First-principles data

Crystal & Symmetry & Case & Theory & Remark & Result \\
\hline
SiC & F-43m & interstitial C at the Si-core 90° Lomer dislocation, Burgers vector 1/2⟨110⟩, line along ⟨110⟩, glide plane (001), core structure: 5/7 ring, one defect per 12.3 Å of line & DFT-r2SCAN & this method missed its lab check in Si; the crystal between the cell's cores is strongly sheared & defect–dislocation interaction energy, attraction counted as positive, Fermi energy 0.34 eV above the valence band edge 3.68 eV; defect–dislocation interaction energy, attraction counted as positive, Fermi energy 1.66 eV above the valence band edge 4.37 eV \\
N ingress at the Al-terminated (100) face of NiAl & - & N_ads → N_sub for the weakest-bound of 7 adatoms per cell (10.6 atoms nm⁻²), minimum-energy sites, subsurface site taken within the first 2.15 Å, coadsorbates staying on the surface & r2SCAN+rVV10 on rescaled rev-vdW-DF2 geometries & not checked against measurements & overall energy barrier without zero-point correction 5.64 eV \\
polar o-HfO2 with 6.25% of the cations replaced by La and 1.56% of the O sites left vacant as compensation & - & (111)-oriented film at -3% epitaxial strain, biaxial, one Hf30La2O63 special quasirandom structure, uniform switching through the Pbcm phase, oxygen ions passing through the cation planes & DFT-PBEsol & not checked against measurements & activation barrier for ferroelectric switching 129.7 meV per formula unit; relative energy of the reversed state (initial state = 0, dopants not redistributed) 16.4 meV per formula unit; ½ΔP on switching, c-axis component 63.9 μC cm⁻² \\
AlN (wurtzite), Mg content 8.33% and Hf content 8.33% of cation sites & - & (0001) thin film, -3% epitaxial strain, one Al40Mg4Hf4N48 SQS supercell, lowest unconstrained path found for ferroelectric switching of 48 f.u. & DFT-PBEsol & not checked against measurements & activation barrier for ferroelectric switching 92.1 meV per formula unit \\
an intermediate of the gas-phase reaction CoCp(CO)2 + Si(OCH3)(OSiH3)3 → Co(CH3O)(CO)2 + Si(OSiH3)3(cyclo[CHCHCHCHCH]) & - & singlet, with both the old and the new bonds; second reactant: a molecular model of a methoxy group; surface modeled: silica & ωB97M-V//ωB97X-D3(BJ) & not checked against measurements & enthalpy change from the free reactants at 298 K 178.0 kJ/mol \\
zinc blende Zn0.67Mg0.33O with Ti on 4.17% of the cation sites and compensating vacancies on 4.17% of the cation sites & - & stress-free, one quasi-random Zn28Mg16Ti2O48 cell & r2SCAN+rVV10 & not checked against measurements & lattice constant a 4.556 Å \\
fluorinated monoclinic HfO2(-111), with 18.3 F per nm² & - & top Hf atom (originally bonded to 6 F; already out on the surface, 6.3 Å from its lattice site) carrying 2 CH3COO (the surface has 2 F fewer), in a rebuilt form of the surface, 1.31 nm² cell & r2SCAN+rVV10 & the surface has many rebuilt forms, and lower ones may exist; the surface is metastable, as it has a lower form & net Bader charge on the Hf atom 2.81 e; Q_Bader(ligands, total) -1.28 e; outward shift of the Hf atom -1.37 Å; shortest bond length between the Hf atom and the surface 2.06 Å; remaining back-bond count of the Hf atom to the surface 3 \\
Pt(111) clean surface & - & reaction InMe3 → InMe2* + Me* (dissociative adsorption), in-plane supercell area 1.07 nm² & RPBE//r2SCAN+rVV10 & not checked against measurements; its electronic state is in doubt & overall reaction energy, from the separated reactants to the product -1.39 eV \\